{"formula": "trigonal ZrSn2Se4Te2", "sg": "P3m1", "case": "+1.5% equibiaxial strain in (0001)", "xc": "DFT-LDA", "electronic density of states near the Fermi level (within about 0.2 eV) [states/eV per atom]": 0.184, "E_strained − E_unstrained [meV/atom]": 3.738, "mean in-plane stress σ∥ (positive = tensile) [GPa]": 1.407}
{"formula": "orthorhombic RuAl3", "sg": "Pmmn", "xc": "r²SCAN", "electronic density of states near the Fermi level (within about 0.2 eV) [states/eV per atom]": 0.587}
{"formula": "trigonal HfZrS3Te", "sg": "P3m1", "xc": "M06-SX", "electronic density of states near the Fermi level (within about 0.2 eV) [states/eV per atom]": 0.104}
{"formula": "orthorhombic InAl2P3", "sg": "Immm", "case": "constrained to the GaAl2P3 lattice", "xc": "MS0", "electronic density of states near the Fermi level (within about 0.2 eV) [states/eV per atom]": 0.341}